Relaxed structures from a DFT study of Te on S's site in Zn4SeS3 (P-43m)

They can include metastable forms and reference structures, such as a clean host or a free molecule. Learned potentials proposed many of the starting structures, and made any amorphous part.

A periodic cell (S17Se6TeZn24), relaxed in r2SCAN:
48
Lattice="-5.4591 -5.4591 5.4591 -5.4591 5.4591 5.4591 -5.4591 0 -10.9182" pbc="T T T"
Zn -6.985 1.262 -6.743
S -8.148 -2.735 -5.494
Se -5.45 -0.055 -5.419
S -8.228 2.725 -5.437
Zn -9.386 -4.194 -4.182
Zn -6.86 -1.428 -4.025
Zn -9.536 1.395 -4.039
Te -10.917 -2.733 -2.734
S -5.46 -2.728 -2.697
S -8.142 0.041 -2.727
S -2.729 -0.013 -2.736
S -10.916 2.737 -2.737
Zn -6.861 -4.066 -1.399
Zn -4.058 -1.391 -1.393
Zn -12.295 1.398 -1.431
Zn -6.83 1.432 -1.395
Zn -9.515 4.05 -1.405
Zn -9.382 -1.28 -1.273
S -8.14 -2.735 0.045
Se -10.916 0.042 0.036
Se -5.46 0 -0.002
S -8.183 2.734 0
Zn -9.509 -4.069 1.396
Zn -12.29 -1.436 1.381
Zn -6.842 -1.38 1.432
Zn -9.519 1.438 1.419
Zn -4.057 1.391 1.389
Zn -6.857 4.069 1.385
S -10.897 -2.737 2.713
S -5.477 -2.738 2.739
S -13.599 -0.055 2.729
S -2.774 -0.052 2.721
S -8.19 0.023 2.725
S -5.457 2.728 2.688
Zn -9.533 -1.382 4.024
Zn -6.86 1.438 4.03
Zn -4.058 4.03 4.018
Zn -6.867 -4.073 4.052
Zn -4.084 -1.435 4.069
S -8.233 -2.739 5.405
Se -5.459 0.045 5.411
Se -5.462 5.409 5.411
Se -10.917 0.002 5.451
S -8.192 2.734 5.452
Zn -6.992 -1.28 6.724
Zn -9.546 1.431 6.846
Zn -6.861 4.055 6.855
S -8.23 0.044 8.179

A periodic cell (S17Se6TeZn24, charge +2), relaxed in r2SCAN with forces of up to 0.11 eV/Å left:
48
Lattice="-5.4591 -5.4591 5.4591 -5.4591 5.4591 5.4591 -5.4591 0 -10.9182" pbc="T T T"
Zn -6.974 -1.382 -9.393
Zn -7.057 1.172 -6.73
S -8.028 -2.666 -5.57
Se -5.406 -0.007 -5.453
S -8.211 2.718 -5.438
Se -11.103 -4.99 -4.981
Zn -8.84 -4.231 -4.219
Zn -9.57 1.387 -4.062
Zn -6.75 -1.403 -4.046
Te -11.043 -3.097 -3.105
S -8.124 0.035 -2.807
S -5.426 2.691 -2.751
S -10.885 2.782 -2.777
S -2.712 -0.013 -2.685
Zn -12.211 1.418 -1.494
Zn -6.772 -4.048 -1.386
Zn -4.066 -1.391 -1.377
Zn -6.832 1.431 -1.399
Zn -9.503 4.042 -1.397
Zn -9.119 -1.153 -1.171
Se -10.904 -0.041 -0.068
S -8.126 -2.777 0.029
Se -5.501 -0.019 0.001
S -8.176 2.731 -0.006
Zn -9.48 -4.082 1.43
Zn -12.216 -1.494 1.366
Zn -9.502 1.403 1.378
Zn -4.165 1.395 1.413
Zn -6.88 4.097 1.38
Zn -6.852 -1.394 1.456
S -8.2 0.025 2.723
S -10.876 2.715 2.731
S -5.522 -2.773 2.771
S -13.461 -0.125 2.784
S -2.926 -0.062 2.788
S -5.519 2.772 2.758
Zn -9.597 -1.333 3.987
Zn -6.998 -3.969 4.085
Zn -4.19 -1.474 4.117
Zn -6.909 1.426 4.077
S -8.392 -2.699 5.414
Se -10.905 0.015 5.485
Se -5.514 0.026 5.453
S -8.182 2.775 5.495
Zn -7.112 -1.274 6.662
Zn -9.564 1.461 6.853
S -8.223 0.065 8.201
Zn -9.304 -1.607 9.296

A periodic cell (S17Se6TeZn24, charge +2, atomic moments summing to 1.4 μB), relaxed in r2SCAN:
48
Lattice="-5.4591 -5.4591 5.4591 -5.4591 5.4591 5.4591 -5.4591 0 -10.9182" pbc="T T T"
Zn -7.121 1.249 -6.708
S -8.11 -2.716 -5.515
Se -5.427 0.023 -5.5
Se -10.913 -0.02 -5.44
S -8.265 2.743 -5.419
Zn -9.256 -4.207 -4.214
Zn -6.826 -1.401 -4.07
Zn -9.548 1.396 -4.01
S -8.113 0.041 -2.759
Te -10.918 -2.725 -2.742
S -2.726 -0.01 -2.736
S -10.916 2.743 -2.735
Zn -12.282 1.394 -1.456
Zn -6.804 -4.066 -1.399
Zn -4.043 -1.408 -1.409
Zn -6.807 1.434 -1.382
Zn -9.495 4.044 -1.422
Zn -9.231 -1.237 -1.227
S -8.108 -2.756 0.041
Se -10.916 -0.021 -0.023
Se -5.457 -0.02 -0.016
Se -0.029 0.022 0.027
S -8.185 2.726 -0.014
Zn -9.496 -4.06 1.406
Zn -12.285 -1.457 1.389
Zn -6.818 -1.374 1.436
Zn -1.42 -1.416 1.413
Zn -9.489 1.42 1.402
Zn -4.113 1.394 1.388
Zn -6.864 4.051 1.401
S -10.896 -2.744 2.706
S -5.478 -2.742 2.744
S -13.567 -0.045 2.734
S -8.19 0.002 2.724
S -2.805 -0.04 2.714
S -10.907 2.734 2.706
S -5.468 2.726 2.746
Zn -6.879 -4.057 4.045
Zn -9.561 -1.375 4.018
Zn -4.091 -1.453 4.062
Zn -6.885 1.414 4.053
Zn -4.093 4.059 4.057
S -8.266 -2.756 5.409
Se -10.92 -0.017 5.464
S -8.189 2.723 5.466
Zn -7.15 -1.234 6.681
Zn -9.571 1.433 6.835
S -8.261 0.046 8.21

A periodic cell (S17Se6TeZn24, charge +4), relaxed in r2SCAN:
48
Lattice="-5.4591 -5.4591 5.4591 -5.4591 5.4591 5.4591 -5.4591 0 -10.9182" pbc="T T T"
Zn -6.987 -1.403 -9.379
Zn -7.202 1.163 -6.719
S -7.992 -2.647 -5.589
Se -5.372 0.075 -5.572
Se -10.966 -0.045 -5.39
S -8.226 2.74 -5.426
Se -11.061 -4.976 -4.966
Zn -8.76 -4.251 -4.278
Zn -6.75 -1.359 -4.088
Zn -9.562 1.4 -4.043
Te -11.048 -3.143 -3.141
S -8.102 0.049 -2.816
S -10.87 2.793 -2.786
S -2.735 -0.014 -2.699
Zn -12.162 1.418 -1.494
Zn -4.075 -1.392 -1.387
Zn -6.818 1.453 -1.409
Zn -9.451 4.028 -1.43
Zn -9.056 -1.117 -1.142
Se -10.875 -0.053 -0.08
S -8.089 -2.766 0.018
Se -5.523 -0.039 0
S -8.164 2.731 -0.004
Zn -9.453 -4.067 1.398
Zn -12.179 -1.496 1.361
Zn -9.486 1.386 1.381
Zn -4.227 1.377 1.437
Zn -6.875 4.076 1.41
Zn -6.849 -1.406 1.48
S -10.854 -2.776 2.706
S -8.192 0.007 2.745
S -10.874 2.745 2.675
S -5.529 -2.789 2.799
S -13.427 -0.11 2.765
S -2.968 -0.086 2.774
S -5.526 2.754 2.803
Zn -3.885 3.864 3.872
Zn -9.605 -1.335 4.004
Zn -7.041 -3.976 4.059
Zn -4.187 -1.506 4.125
Zn -12.198 1.415 4.06
Zn -6.934 1.419 4.101
S -8.416 -2.74 5.46
Se -10.906 0.009 5.496
S -8.192 2.772 5.507
Zn -7.261 -1.188 6.652
Zn -9.579 1.465 6.858
S -8.258 0.077 8.256

A periodic cell (S17Se6TeZn24, charge -2), relaxed in r2SCAN:
48
Lattice="-5.4591 -5.4591 5.4591 -5.4591 5.4591 5.4591 -5.4591 0 -10.9182" pbc="T T T"
Zn -6.965 1.154 -6.672
S -8.218 -2.685 -5.746
S -8.243 2.688 -5.464
Se -10.809 -5.368 -5.389
Se -5.591 -0.203 -5.243
Zn -4.094 1.315 -4.087
Zn -12.214 4.12 -4.073
Zn -9.539 1.413 -4.022
Zn -8.847 -3.702 -3.727
Zn -7.139 -1.818 -3.668
Te -11.003 -2.741 -2.68
S -2.645 0.046 -2.735
S -8.213 0.092 -2.653
S -10.954 2.69 -2.717
Zn -7.201 -3.631 -1.863
Zn -12.38 1.356 -1.484
Zn -6.829 1.452 -1.404
Zn -3.869 -1.316 -1.32
Zn -9.627 3.98 -1.281
Zn -9.526 -1.204 -1.212
Se -5.444 0.004 -0.002
S -8.149 2.712 0.039
S -8.257 -2.701 0.065
Se -11.022 0.118 0.135
Zn -6.802 4.133 1.334
Zn -12.359 -1.486 1.419
Zn -6.865 -1.421 1.376
Zn -4.059 1.44 1.381
Zn -9.44 1.418 1.459
S -10.884 -2.754 2.699
S -5.494 -2.754 2.657
S -8.142 -0.031 2.74
S -2.775 -0.013 2.671
S -5.46 2.764 2.702
S -13.693 -0.283 2.816
S -10.575 2.778 2.857
Zn -4.143 -1.401 3.929
Zn -9.603 -1.331 4.048
Zn -6.856 1.438 4.033
Zn -6.78 -4.082 4.096
Zn -4.121 4.09 4.095
Se -11.029 0.114 5.322
S -8.252 -2.722 5.362
Se -5.456 0.026 5.408
S -8.096 2.74 5.519
Zn -7.008 -1.31 6.705
Zn -9.582 1.381 6.755
S -8.286 -0.005 8.12

A periodic cell (S17Se6TeZn24, charge +1, atomic moments summing to 0.7 μB), relaxed in r2SCAN:
48
Lattice="-5.4591 -5.4591 5.4591 -5.4591 5.4591 5.4591 -5.4591 0 -10.9182" pbc="T T T"
Zn -7.088 1.259 -6.733
S -8.124 -2.729 -5.501
Se -5.437 0.005 -5.48
Se -10.909 -0.022 -5.445
S -8.248 2.733 -5.425
Zn -9.357 -4.202 -4.21
Zn -6.849 -1.41 -4.042
Zn -9.539 1.395 -4.011
S -5.441 2.71 -2.752
Te -10.896 -2.73 -2.737
S -5.451 -2.718 -2.724
S -8.136 0.037 -2.735
S -2.729 -0.018 -2.741
S -10.915 2.738 -2.731
Zn -6.84 -4.063 -1.404
Zn -4.05 -1.396 -1.396
Zn -12.277 1.387 -1.43
Zn -6.825 1.428 -1.391
Zn -9.494 4.047 -1.42
Zn -9.35 -1.269 -1.253
S -8.128 -2.738 0.04
Se -10.906 0.032 0.035
Se -5.465 -0.015 -0.008
S -8.181 2.732 -0.007
Zn -9.489 -4.058 1.402
Zn -12.28 -1.437 1.386
Zn -6.836 -1.385 1.432
Zn -9.502 1.433 1.419
Zn -4.09 1.381 1.388
Zn -6.859 4.051 1.396
S -5.477 -2.742 2.742
S -2.792 -0.058 2.712
S -13.593 -0.041 2.72
S -8.188 0.003 2.732
S -5.467 2.701 2.719
Zn -6.867 -4.079 4.043
Zn -9.547 -1.387 4.018
Zn -4.089 4.029 4.03
Zn -4.08 -1.46 4.066
Zn -6.881 1.406 4.055
S -8.252 -2.764 5.404
Se -5.471 5.42 5.423
Se -10.916 -0.009 5.456
S -8.188 2.723 5.463
Zn -7.106 -1.279 6.71
Zn -9.552 1.428 6.845
Zn -6.856 4.047 6.857
S -8.244 0.032 8.203

A periodic cell (S17Se6TeZn24, charge +3, atomic moments summing to 0.7 μB), relaxed in r2SCAN:
48
Lattice="-5.4591 -5.4591 5.4591 -5.4591 5.4591 5.4591 -5.4591 0 -10.9182" pbc="T T T"
Zn -6.985 -1.402 -9.386
Zn -7.159 1.157 -6.702
S -8.008 -2.657 -5.575
Se -5.385 0.049 -5.523
Se -10.959 -0.035 -5.413
S -8.225 2.737 -5.424
Se -11.082 -4.972 -4.958
Zn -8.796 -4.275 -4.283
Zn -6.754 -1.371 -4.064
Zn -9.568 1.39 -4.043
Te -11.026 -3.117 -3.115
S -8.112 0.048 -2.81
S -5.401 2.679 -2.753
S -10.879 2.79 -2.779
S -2.711 -0.02 -2.681
Zn -12.181 1.415 -1.487
Zn -4.077 -1.389 -1.38
Zn -6.814 1.44 -1.396
Zn -9.472 4.038 -1.414
Zn -9.076 -1.129 -1.151
Se -10.884 -0.054 -0.08
S -8.11 -2.778 0.019
Se -5.513 -0.034 0.004
S -8.174 2.726 -0.008
Zn -9.452 -4.08 1.424
Zn -12.186 -1.494 1.372
Zn -9.492 1.389 1.382
Zn -4.214 1.393 1.41
Zn -6.878 4.091 1.383
Zn -6.852 -1.404 1.465
S -8.191 0.012 2.738
S -10.872 2.735 2.694
S -5.52 -2.777 2.784
S -13.446 -0.116 2.768
S -2.95 -0.063 2.769
S -5.529 2.761 2.786
Zn -3.868 3.851 3.852
Zn -9.609 -1.323 3.992
Zn -7.018 -3.959 4.066
Zn -4.174 -1.496 4.11
Zn -12.214 1.419 4.058
Zn -6.921 1.41 4.096
S -8.409 -2.713 5.431
Se -10.905 0.02 5.49
S -8.187 2.772 5.497
Zn -7.223 -1.21 6.648
Zn -9.574 1.466 6.853
S -8.249 0.074 8.242

A periodic cell (S35Se12TeZn48), relaxed in r2SCAN:
96
Lattice="5.4591 10.9182 5.4591 5.4591 5.4591 -10.9182 -5.4591 10.9182 -5.4591" pbc="T T T"
S -0.002 13.656 -13.653
Zn 1.39 14.987 -12.33
Se 0.005 10.924 -10.92
S -2.732 13.643 -10.906
S 2.722 13.657 -10.931
Se 0.003 16.338 -10.866
Se 5.468 16.375 -10.907
S 2.779 19.11 -10.873
Zn 3.925 9.636 -9.646
Zn 6.868 12.317 -9.507
Zn 1.382 12.353 -9.529
Zn -1.417 14.957 -9.487
Zn 4.053 14.975 -9.529
Zn 1.406 17.783 -9.507
Zn 6.868 17.771 -9.503
Zn 4.086 20.451 -9.489
Te 5.456 8.182 -8.187
S -2.714 10.91 -8.198
S 2.683 10.959 -8.19
S 5.452 13.644 -8.197
S 0.005 13.652 -8.19
S 2.732 16.372 -8.189
S 5.461 19.1 -8.184
S 2.732 21.848 -8.178
Zn 1.387 9.513 -6.873
Zn -1.366 12.302 -6.891
Zn 4.056 12.319 -6.864
Zn 1.397 14.978 -6.864
Zn 6.845 14.97 -6.867
Zn 4.064 17.765 -6.861
Zn 1.39 20.436 -6.868
Zn 6.841 20.435 -6.879
Zn 4.064 23.248 -6.85
Zn 3.922 6.725 -6.729
Zn 6.992 9.648 -6.734
Se 0.009 10.92 -5.458
S -2.677 13.649 -5.517
S 2.721 13.646 -5.463
S 8.186 13.647 -5.463
Se 0.009 16.378 -5.465
Se 5.458 16.37 -5.454
S 2.732 19.103 -5.475
S 8.15 19.092 -5.502
Se -0.004 5.46 -5.444
S 2.672 8.185 -5.419
Se 5.451 10.961 -5.414
Zn -3.912 12.2 -4.182
Zn -1.371 9.487 -4.082
Zn 4.048 9.508 -4.069
Zn -1.394 14.978 -4.068
Zn 4.048 14.969 -4.068
Zn 9.517 14.98 -4.069
Zn 1.415 17.769 -4.068
Zn 6.864 17.767 -4.052
Zn 4.06 20.428 -4.08
Zn 1.379 6.848 -4.021
Zn 1.409 12.315 -4.049
Zn 6.855 12.346 -4.025
S 0.021 19.111 -2.759
S -2.728 5.457 -2.728
S 2.723 5.454 -2.718
S -0.002 8.19 -2.725
S 5.452 8.189 -2.734
S -2.673 10.875 -2.73
S 2.724 10.906 -2.725
S -0.003 13.647 -2.734
S 5.426 13.646 -2.708
S 8.14 16.319 -2.72
S -2.672 16.422 -2.728
S 2.729 16.371 -2.733
S 5.457 19.101 -2.741
Zn 1.384 4.049 -1.403
Zn -1.409 6.878 -1.419
Zn 4.06 6.855 -1.401
Zn 1.391 9.516 -1.4
Zn -1.384 12.315 -1.392
Zn 4.038 12.303 -1.39
Zn 6.821 14.941 -1.375
Zn 1.389 14.977 -1.405
Zn -1.357 17.811 -1.399
Zn 4.069 17.761 -1.411
Zn 1.416 20.413 -1.431
Se 0.006 5.499 -0.035
S 2.726 8.185 -0.008
Se 5.461 10.921 0.002
S 2.714 13.644 0
Se 0.012 16.388 0.007
S 2.74 19.096 -0.013
Se 0.01 21.798 -0.043
Zn 4.056 9.51 1.383
Zn 6.864 12.311 1.412
Zn 4.044 14.972 1.39
Zn 1.415 17.785 1.409
S 2.734 10.903 2.729
S 5.451 13.646 2.722
Zn 4.063 12.31 4.048

A periodic cell (S35Se12TeZn48, charge +1, atomic moments summing to 0.8 μB), relaxed in r2SCAN:
96
Lattice="5.4591 10.9182 5.4591 5.4591 5.4591 -10.9182 -5.4591 10.9182 -5.4591" pbc="T T T"
Zn 1.385 14.975 -12.341
Se -0.01 10.942 -10.925
S 2.714 13.659 -10.935
Se 0.007 16.339 -10.882
S 2.776 19.111 -10.871
Zn 3.908 9.637 -9.646
Zn 1.377 12.354 -9.526
Zn -1.43 14.957 -9.5
Zn 4.051 14.97 -9.536
Zn 1.402 17.781 -9.512
Zn 4.085 20.461 -9.496
Te 5.469 8.198 -8.185
S -2.723 10.918 -8.194
S 2.681 10.962 -8.186
S -0.005 13.668 -8.185
S 5.458 13.653 -8.2
S 2.73 16.372 -8.198
S 5.459 19.106 -8.191
S 2.732 21.852 -8.184
S 5.453 24.575 -8.204
Zn 1.383 9.506 -6.879
Zn -1.375 12.303 -6.885
Zn 4.061 12.328 -6.876
Zn 1.405 14.989 -6.855
Zn 6.853 14.973 -6.868
Zn 4.049 17.777 -6.874
Zn 1.394 20.446 -6.868
Zn 6.827 20.455 -6.883
Zn 4.056 23.257 -6.86
Zn 3.915 6.699 -6.74
Zn 7.016 9.657 -6.733
Se 0.008 10.922 -5.464
S 2.727 13.647 -5.464
S 8.184 13.649 -5.466
S -2.686 13.657 -5.49
Se 0.007 16.393 -5.463
Se 5.446 16.371 -5.474
S 2.728 19.115 -5.474
S 8.137 19.101 -5.508
S 2.69 8.189 -5.441
Se 5.449 10.958 -5.43
Zn -3.898 12.167 -4.183
Zn -1.371 9.486 -4.087
Zn 4.054 9.512 -4.069
Zn 1.41 12.316 -4.055
Zn -1.38 14.989 -4.059
Zn 4.051 14.973 -4.069
Zn 9.505 14.97 -4.071
Zn 1.418 17.778 -4.066
Zn 6.833 17.769 -4.073
Zn 4.054 20.438 -4.083
Zn 1.372 6.837 -4.048
Zn 6.863 12.337 -4.038
S 0.017 19.119 -2.755
S 2.722 5.462 -2.726
S 0 8.184 -2.734
S 5.458 8.195 -2.738
S -2.67 10.877 -2.723
S 2.726 10.91 -2.731
S -0.002 13.646 -2.732
S 5.432 13.642 -2.724
S 8.128 16.327 -2.738
S -2.674 16.433 -2.735
S 2.726 16.374 -2.735
S 5.445 19.107 -2.748
Zn 1.389 4.046 -1.406
Zn -1.419 6.869 -1.418
Zn 4.063 6.864 -1.407
Zn 1.394 9.512 -1.405
Zn -1.379 12.32 -1.383
Zn 4.042 12.305 -1.394
Zn 6.82 14.939 -1.381
Zn 1.39 14.979 -1.404
Zn -1.36 17.817 -1.399
Zn 4.05 17.77 -1.418
Zn 1.41 20.418 -1.428
Se 0.009 5.49 -0.026
S 2.734 8.192 -0.007
Se 0.011 10.913 0.007
Se 5.461 10.922 -0.002
S 2.718 13.647 -0.005
S 8.176 13.643 0.007
Se 0.009 16.393 -0.001
Se 5.439 16.375 -0.003
S 2.733 19.107 -0.013
Se -0.007 21.81 -0.035
Zn 1.409 6.867 1.404
Zn 4.057 9.52 1.384
Zn 1.409 12.316 1.409
Zn 6.857 12.309 1.408
Zn 4.041 14.97 1.391
Zn 1.407 17.786 1.398
S 2.731 10.911 2.727
S 5.454 13.65 2.723
S 2.723 16.383 2.718
Zn 4.052 12.322 4.04

A periodic cell (S17Se6TeZn24, charge +2, net moment 2 μB), relaxed in HSE06:
48
Lattice="-5.4591 -5.4591 5.4591 -5.4591 5.4591 5.4591 -5.4591 0 -10.9182" pbc="T T T"
Zn -7.182 1.223 -6.682
S -8.089 -2.704 -5.516
Se -5.414 0.064 -5.533
Se -10.957 -5.392 -5.395
Se -10.921 -0.054 -5.404
S -8.288 2.754 -5.415
Zn -9.193 -4.231 -4.237
Zn -6.79 -1.388 -4.079
Zn -9.562 1.396 -4.004
S -8.092 0.052 -2.781
Te -10.918 -2.727 -2.739
S -2.729 -0.016 -2.736
S -10.918 2.754 -2.737
Zn -12.27 1.397 -1.463
Zn -4.045 -1.409 -1.404
Zn -6.804 1.443 -1.387
Zn -9.491 4.049 -1.431
Zn -9.16 -1.213 -1.221
Se -10.911 -0.055 -0.06
S -8.091 -2.763 0.033
Se -5.464 -0.022 -0.021
S -8.191 2.729 -0.023
Zn -9.477 -4.054 1.411
Zn -12.272 -1.47 1.386
Zn -6.819 -1.378 1.437
Zn -1.424 -1.407 1.419
Zn -9.48 1.4 1.387
Zn -4.131 1.393 1.398
Zn -6.868 4.049 1.398
S -10.885 -2.746 2.702
S -5.488 -2.747 2.749
S -13.544 -0.053 2.732
S -8.19 -0.008 2.723
S -2.828 -0.048 2.718
S -10.891 2.726 2.69
S -5.482 2.721 2.763
Zn -6.898 -4.055 4.039
Zn -9.557 -1.378 4.017
Zn -12.246 1.394 4.049
Zn -4.104 -1.467 4.065
Zn -6.895 1.395 4.065
Zn -4.125 4.075 4.068
S -8.281 -2.765 5.417
Se -10.916 -0.021 5.468
S -8.182 2.727 5.473
Zn -7.217 -1.213 6.676
Zn -9.574 1.443 6.835
S -8.281 0.059 8.23

A periodic cell (S17Se6TeZn24), relaxed in HSE06:
48
Lattice="-5.4591 -5.4591 5.4591 -5.4591 5.4591 5.4591 -5.4591 0 -10.9182" pbc="T T T"
Zn -6.985 1.262 -6.743
S -8.148 -2.735 -5.494
Se -5.45 -0.055 -5.419
S -8.228 2.725 -5.437
Zn -9.386 -4.194 -4.182
Zn -6.86 -1.428 -4.025
Zn -9.536 1.395 -4.039
Te -10.917 -2.733 -2.734
S -5.46 -2.728 -2.697
S -8.142 0.041 -2.727
S -2.729 -0.013 -2.736
S -10.916 2.737 -2.737
Zn -6.861 -4.066 -1.399
Zn -4.058 -1.391 -1.393
Zn -12.295 1.398 -1.431
Zn -6.83 1.432 -1.395
Zn -9.515 4.05 -1.405
Zn -9.382 -1.28 -1.273
S -8.14 -2.735 0.045
Se -10.916 0.042 0.036
Se -5.46 0 -0.002
S -8.183 2.734 0
Zn -9.509 -4.069 1.396
Zn -12.29 -1.436 1.381
Zn -6.842 -1.38 1.432
Zn -9.519 1.438 1.419
Zn -4.057 1.391 1.389
Zn -6.857 4.069 1.385
S -10.897 -2.737 2.713
S -5.477 -2.738 2.739
S -13.599 -0.055 2.729
S -2.774 -0.052 2.721
S -8.19 0.023 2.725
S -5.457 2.728 2.688
Zn -9.533 -1.382 4.024
Zn -6.86 1.438 4.03
Zn -4.058 4.03 4.018
Zn -6.867 -4.073 4.052
Zn -4.084 -1.435 4.069
S -8.233 -2.739 5.405
Se -5.459 0.045 5.411
Se -5.462 5.409 5.411
Se -10.917 0.002 5.451
S -8.192 2.734 5.452
Zn -6.992 -1.28 6.724
Zn -9.546 1.431 6.846
Zn -6.861 4.055 6.855
S -8.23 0.044 8.179

A periodic cell (S17Se6TeZn24, charge +1, net moment 1 μB), relaxed in HSE06 with forces of up to 0.14 eV/Å left:
48
Lattice="-5.4591 -5.4591 5.4591 -5.4591 5.4591 5.4591 -5.4591 0 -10.9182" pbc="T T T"
Zn -7.125 1.248 -6.722
S -8.115 -2.727 -5.505
Se -5.416 0.044 -5.511
Se -10.901 -0.044 -5.414
S -8.255 2.745 -5.429
Zn -9.341 -4.215 -4.226
Zn -6.83 -1.389 -4.071
Zn -9.531 1.399 -4.004
Te -10.874 -2.718 -2.723
S -5.447 -2.695 -2.737
S -8.117 0.041 -2.744
S -2.736 -0.02 -2.745
S -10.912 2.743 -2.737
Zn -6.826 -4.049 -1.416
Zn -4.045 -1.397 -1.392
Zn -12.264 1.388 -1.431
Zn -6.823 1.439 -1.388
Zn -9.486 4.054 -1.432
Zn -9.326 -1.247 -1.245
S -8.121 -2.736 0.027
Se -10.9 0.031 0.031
Se -5.475 -0.019 -0.015
S -8.186 2.743 -0.007
Zn -9.48 -4.045 1.401
Zn -12.273 -1.432 1.379
Zn -6.838 -1.384 1.432
Zn -9.503 1.437 1.416
Zn -4.106 1.383 1.378
Zn -6.855 4.056 1.393
S -10.899 -2.744 2.702
S -5.478 -2.736 2.749
S -13.579 -0.035 2.718
S -8.183 0.011 2.731
S -2.804 -0.049 2.703
S -5.474 2.694 2.725
Zn -6.876 -4.078 4.038
Zn -9.55 -1.38 4.01
Zn -4.106 4.036 4.03
Zn -4.076 -1.462 4.067
Zn -6.876 1.395 4.072
S -8.259 -2.763 5.4
Se -5.482 5.431 5.422
Se -10.916 -0.006 5.452
S -8.184 2.724 5.471
Zn -7.152 -1.259 6.7
Zn -9.561 1.433 6.846
Zn -6.856 4.052 6.857
S -8.252 0.043 8.217

A periodic cell (S17Se6TeZn24, charge +4), relaxed in HSE06 with forces of up to 0.15 eV/Å left:
48
Lattice="-5.4591 -5.4591 5.4591 -5.4591 5.4591 5.4591 -5.4591 0 -10.9182" pbc="T T T"
Zn -7.007 -1.433 -9.36
Zn -7.64 1.113 -6.58
Se -5.325 0.425 -6.072
S -8.044 -2.658 -5.558
Se -10.99 -0.059 -5.352
S -8.343 2.826 -5.34
Se -11.084 -4.959 -4.753
Zn -9.66 1.403 -3.999
Zn -6.943 -1.561 -3.897
S -8.061 0.121 -2.868
Te -10.909 -3.422 -2.666
S -2.722 -0.001 -2.743
S -10.912 2.804 -2.715
S -13.761 0.127 -2.6
Zn -9.338 4.01 -1.544
Zn -4.036 -1.363 -1.392
Zn -12.174 1.402 -1.445
Zn -6.759 1.474 -1.405
Zn -8.994 -1.084 -1.195
S -7.993 -2.735 -0.055
Se -10.835 -0.078 -0.117
Se -5.503 -0.033 -0.029
S -8.153 2.757 -0.04
Zn -14.205 1.04 1.088
Zn -9.334 -3.988 1.332
Zn -12.089 -1.542 1.326
Zn -9.443 1.369 1.323
Zn -4.266 1.399 1.421
Zn -6.849 4.104 1.366
Zn -6.814 -1.375 1.473
S -10.791 2.758 2.64
S -10.789 -2.82 2.66
S -13.298 -0.133 2.729
S -3.072 -0.139 2.748
S -8.178 0.018 2.73
S -5.566 -2.817 2.797
S -5.564 2.76 2.796
Zn -3.95 3.892 3.87
Zn -9.549 -1.368 3.981
Zn -12.096 1.419 4.027
Zn -7.063 -3.964 4.084
Zn -6.909 1.384 4.126
Zn -4.276 -1.544 4.151
S -8.374 -2.736 5.512
Se -10.846 -0.006 5.473
S -8.189 2.776 5.496
Zn -7.378 -1.061 6.625
Zn -9.59 1.495 6.854

A periodic cell (S17Se6TeZn24, charge +3, net moment 1 μB), relaxed in HSE06 with forces of up to 0.12 eV/Å left:
48
Lattice="-5.4591 -5.4591 5.4591 -5.4591 5.4591 5.4591 -5.4591 0 -10.9182" pbc="T T T"
Zn -7.207 1.145 -6.662
S -7.992 -2.648 -5.586
Se -5.37 0.078 -5.563
Se -10.956 -0.061 -5.38
S -8.245 2.748 -5.411
Se -11.07 -4.954 -4.938
Zn -8.747 -4.29 -4.3
Zn -6.728 -1.358 -4.084
Zn -9.568 1.385 -4.027
Te -11.026 -3.132 -3.119
S -8.097 0.042 -2.821
S -10.876 2.805 -2.787
S -2.717 -0.018 -2.689
S -5.404 2.674 -2.749
Zn -12.167 1.421 -1.498
Zn -4.064 -1.397 -1.379
Zn -6.819 1.441 -1.396
Zn -9.456 4.038 -1.428
Zn -9.063 -1.122 -1.149
Se -10.882 -0.048 -0.082
S -8.102 -2.779 0.018
Se -5.513 -0.039 -0.01
S -8.175 2.732 -0.012
Zn -9.452 -4.067 1.42
Zn -12.169 -1.502 1.365
Zn -9.495 1.4 1.372
Zn -4.228 1.384 1.412
Zn -6.882 4.084 1.388
Zn -6.852 -1.395 1.458
Zn -1.537 -1.403 1.538
S -8.2 0.014 2.732
S -10.867 2.743 2.691
S -5.53 -2.776 2.784
S -13.418 -0.122 2.77
S -2.959 -0.061 2.773
S -5.54 2.745 2.796
Zn -3.883 3.853 3.852
Zn -9.604 -1.334 3.989
Zn -7.029 -3.959 4.059
Zn -4.18 -1.505 4.117
Zn -12.2 1.426 4.061
Zn -6.925 1.387 4.107
S -8.409 -2.728 5.443
Se -10.905 0.005 5.492
S -8.182 2.764 5.504
Zn -7.283 -1.181 6.641
Zn -9.588 1.469 6.85
S -8.266 0.094 8.259

A periodic cell (S17Se6TeZn24, charge +2), relaxed in HSE06:
48
Lattice="-5.4591 -5.4591 5.4591 -5.4591 5.4591 5.4591 -5.4591 0 -10.9182" pbc="T T T"
Zn -6.973 -1.38 -9.39
Zn -7.068 1.158 -6.711
S -8.023 -2.666 -5.571
Se -5.4 -0.003 -5.457
S -8.214 2.728 -5.44
Se -11.094 -4.967 -4.962
Zn -8.829 -4.245 -4.233
Zn -9.57 1.387 -4.065
Zn -6.747 -1.397 -4.048
Te -11.053 -3.101 -3.11
S -8.129 0.032 -2.807
S -5.419 2.686 -2.753
S -10.879 2.789 -2.782
S -2.709 -0.018 -2.678
Zn -12.2 1.418 -1.498
Zn -6.769 -4.052 -1.38
Zn -4.07 -1.393 -1.376
Zn -6.83 1.431 -1.402
Zn -9.496 4.048 -1.398
Zn -9.116 -1.153 -1.166
Se -10.903 -0.047 -0.078
S -8.127 -2.78 0.028
Se -5.508 -0.025 -0.003
S -8.178 2.728 -0.009
Zn -9.475 -4.091 1.43
Zn -12.207 -1.498 1.363
Zn -9.508 1.397 1.371
Zn -4.179 1.393 1.409
Zn -6.882 4.094 1.382
Zn -6.85 -1.397 1.455
S -8.199 0.023 2.72
S -10.878 2.711 2.727
S -5.519 -2.773 2.774
S -13.453 -0.125 2.78
S -2.936 -0.061 2.786
S -5.517 2.776 2.765
Zn -9.6 -1.329 3.985
Zn -7 -3.965 4.082
Zn -4.19 -1.477 4.124
Zn -6.909 1.427 4.075
S -8.398 -2.701 5.416
Se -10.903 0.012 5.492
Se -5.513 0.026 5.455
S -8.179 2.779 5.497
Zn -7.125 -1.254 6.652
Zn -9.562 1.462 6.853
S -8.227 0.067 8.213
Zn -9.315 -1.597 9.306
